Calculated properties

- lithium oxide (Li₂O) (Fm3̄m): DFT-r2SCAN (remark: or more) minimum interband spacing to the next-higher band over near-edge electron states 5.00 eV, energy separation to the next conduction band at the CBM 5.00 eV
- PbTiO3 (P4122): DFT-HSE06 (remark: without LO-TO splitting) highest-frequency Γ mode without LO–TO splitting 706 cm^-1; vs lab value: PbTiO3 (tetragonal, P4mm): highest zone-centre phonon = 794 cm⁻¹ (single crystal, A1(LO3) mode, Raman)
- Sr3MoO6 (P21/c): DFT-r2SCAN density 5.32 g/cm³, energy above the convex hull of competing phases -18 meV per atom, cohesive energy per atom 5.68 eV atom⁻¹
- BiSb₇Zn₄ (P2₁): r2SCAN+rVV10 magnetic moment 0.00 μ_B/atom
- Li4Bi3 (Immm), wavelength: 633, thickness: 10: DFT-r2SCAN polarization contrast in reflectance at 633 nm 85 points
- Cs₃Hf₂KO₆ (Ama2), temperature: 300: DFT-HSE06 κL,c (300 K, BTE, HSE06) 0.53 W m⁻¹ K⁻¹
- BaCuAg (P-6m2): DFT-r2SCAN atomic volume 27.3 Å^3/atom
- AsLu₂Te(101̄4) surface (R3̄m): r2SCAN+rVV10 work function φ 3.12 eV
- In₃Na₂ScTe₆ (P3̄m1): the Boltzmann equation for a metal (r2SCAN, scaled by Ziman's formula, with PBEsol's spin-orbit correction) Ziman resistivity ρe-ph at T = 77 K (r²SCAN plus SOC correction, if any) 13.58 micro-ohm cm
- CsDySb₂Te₅ (Pnma): r2SCAN+rVV10 bulk modulus K 28 GPa
- ordered Cd₀.₅Zn₀.₅As₂ (F222): DFT-r2SCAN calculated Kane energy at the minimum direct band gap 3.40 eV
- K3FeO4 (P212121): r2SCAN+U density 2.92 g/cm³, energy above the convex hull of competing phases 2 meV per atom
- CLa₄PtSe₂ (R3̄m): DFT-r2SCAN density 7.19 g/cm³, cohesive energy per atom 5.73 eV atom⁻¹, electronic DOS g(EF) 0.24 per eV per atom
- Ca3Hg3Sb4 (Cm): DFT-r2SCAN atomic volume 29.9 Å^3/atom
- Co₂SnTeZr₂(112) surface (P4̄m2), spin-unpolarized: r2SCAN+rVV10 ionisation energy 3.99 eV
- CuSi₂ (Fm3̄m): DFT-r2SCAN magnetic moment 0.00 μ_B/atom
- Pt4Ge3SiTe4 (R3): r2SCAN+rVV10 density 10.46 g/cm³, energy above the convex hull of competing phases 34 meV per atom, cohesive energy per atom 4.79 eV atom⁻¹
- CsP₂ScSe₆ (P2₁3): r2SCAN+rVV10 density 3.91 g/cm³, energy above the convex hull of competing phases 64 meV per atom, cohesive energy per atom 3.64 eV atom⁻¹
- Cd₄P₂Se₃Sn (I4̄m2), temperature: 300: Boltzmann equation in PET-MAD, on a structure that the potential relaxed and DFT didn't direction-averaged lattice thermal conductivity at 300 K from the phonon BTE with a machine-learning interatomic potential 6.26 W m⁻¹ K⁻¹, lattice thermal conductivity (LTC) along the highest-LTC direction, MLFF-based BTE, 300 K 6.88 W m⁻¹ K⁻¹, smallest eigenvalue of κ_lat (ML potential, phonon BTE, T = 300 K) 5.02 W m⁻¹ K⁻¹, max/min LTC anisotropy at 300 K (MLIP-BTE) 1.37, average isotopically pure lattice thermal conductivity at 300 K (BTE, machine-learning potential) 6.40 W m⁻¹ K⁻¹, average phonon linewidth-to-frequency ratio at 300 K from the Boltzmann transport equation with a machine-learned interatomic potential 2.10 %
- barium hafnium sulfide (BaHfS₃) (R3̄), (011̄2) surface plane: DFT-r2SCAN surface energy per unit area 0.38 J m-2
- CrSi12As6 (R-3), no spin: DFT-r2SCAN ΔEf 0.27 eV atom⁻¹
- lithium metaborate (LiBO₂) (Pbcm): DFT-r2SCAN density 2.26 g/cm³, energy above the convex hull of competing phases 62 meV per atom, cohesive energy per atom 5.86 eV atom⁻¹; vs lab value: LiBO2 (phase not stated): density = 2.18 g/cm³ (298 K, monoclinic)
- BeHgTe₂ (I4̄2d): HSE06+D3 calculated band gap 1.89 eV
- CaCdSi (F4̄3m), temperature: 300: Boltzmann equation in r2SCAN+rVV10 Tr(κL)/3 at 300 K from DFT (r2SCAN) and the Boltzmann transport equation 4.38 W m⁻¹ K⁻¹, worst-direction phonon thermal conductivity kph at 300 K (Boltzmann transport, r2SCAN) 4.38 W m⁻¹ K⁻¹, highest-to-lowest directional ratio of lattice thermal conductivity κl at 300 K obtained by solving the BTE with r2SCAN force constants 1.00, r2SCAN+vdW average phonon linewidth-to-frequency ratio at 300 K 2.8 %, off-diagonal share of the lattice thermal conductivity at 300 K from r2SCAN Boltzmann transport 1.60 %